DFT results

Within GGA-PBE, MgO (magnesia) ((111) biaxial strain, ε = -2.4%) is found to have a hole eff. mass (directional harmonic avg.) of 0.862 m_0, a total energy per atom referenced to zero strain of 14.12 meV atom⁻¹ and an average in-plane stress (tensile positive) of -10.06 GPa.
Within GGA-PBEsol, GaP (gallium(III) phosphide) ((001) biaxial strain, ε_∥ = +1.6%, ε_⊥ = 0) is found to have a hole eff. mass (directional harmonic avg.) of 0.191 m_0, a total energy per atom referenced to zero strain of 5.636 meV atom⁻¹ and an average in-plane stress (tensile positive) of 2.907 GPa. In experiments on unstrained GaP (F-43m), the hole mass is 0.67 m_e (300 K).
β-cristobalite SiO2 in I-42d (+2% biaxial strain in the (001) plane, other dimensions held) was studied in GGA-PBEsol, where its hole eff. mass (directional harmonic avg.) equals 2.499 m_0, its total energy per atom referenced to zero strain equals 1.070 meV atom⁻¹ and its average in-plane stress (tensile positive) equals 0.858 GPa.
BiLi2Na in #225 was studied in WC, where its hole eff. mass (directional harmonic avg.) equals 0.114 m_0.